{"compound": "MoPd₆Al", "space_group": "P4/mmm, #123", "system": "neutral point defect V_Pd (next to 4 Al and 8 Pd), vs. pure elements, 32 atoms/cell", "method": "PET-OMat-S (machine-learned potential)", "ΔEf [eV]": 1.68}
{"compound": "dititanium carbide", "space_group": "R3̄m, #166", "method": "HSE06 hybrid DFT", "electronic density of states near the Fermi level (within about 0.4 eV) [states/eV per atom]": 0.488}
{"compound": "SnBi2As2S7", "space_group": "Cm", "method": "HSE06 hybrid DFT", "remark": "doubtful: it includes the strain energy of another functional's geometry", "mixing enthalpy with respect to Cm SnBi₄S₇ and Cm SnAs₄S₇ [meV per atom]": 5.564}
{"compound": "Ni₃In₇", "space_group": "Im3̄m, #229", "system": "point defect Pb_In (4-fold site), site fraction 1/28", "method": "vdW-DF2", "remark": "doubtful: it includes the strain energy of another functional's geometry", "substitution energy [eV]": 0.46}
{"compound": "Mg₁₃Co", "space_group": "C2/m, #12", "system": "neutral point defect V_Mg (site 1 of 5), supercell size: 28 atoms", "method": "r²SCAN+rVV10", "electronic density of states near the Fermi level (within about 0.4 eV) [states/eV per atom]": 0.419}
{"compound": "MnCo₂InN", "space_group": "P2/m, #10", "system": "point defect Sn_In, site fraction 1/6", "method": "HSE06 hybrid DFT", "remark": "not the ground state", "highest spin moment of any atom [μ_B]": 3.447}
{"compound": "HfTiSnS₆", "space_group": "Cm, #8", "system": "two-dimensional structure, number of layers: 3", "method": "DFT-LDA", "remark": "doubtful", "valence band maximum below the vacuum level [eV]": 6.60}
{"compound": "cubic UNi₂Sn", "method": "DFT (PBEsol)", "electronic density of states near the Fermi level (within about 0.2 eV) [states/eV per atom]": 1.326, "average band velocity magnitude at EF [10⁵ m/s]": 1.776}
{"compound": "BaSrCa₆Se₈", "space_group": "Imm2, #44", "method": "PET-OMat-S (machine-learned potential)", "bulk modulus B [GPa]": 44}
{"compound": "K₂Na₂HgAs₂", "space_group": "R3̄m, #166", "system": "(0001)-oriented surface, t_film = 9.4 Å", "method": "HSE06 hybrid DFT", "theoretical bandgap [eV]": 1.24}
{"compound": "Mg₂Ni₃Si", "space_group": "R3̄m, #166", "system": "neutral point defect V_Mg, vs. pure elements, 24 atoms/cell", "method": "HSE06 hybrid DFT", "remark": "doubtful: it includes the strain energy of another functional's geometry", "ΔEf [eV]": 2.18}
{"compound": "Sc₆NbO₁₂", "space_group": "R3̄, #148", "system": "neutral point defect Nb_Sc, vs. pure elements, 38 atoms/cell", "method": "HSE06 hybrid DFT", "remark": "doubtful: it includes the strain energy of another functional's geometry", "ΔEf [eV]": -4.52}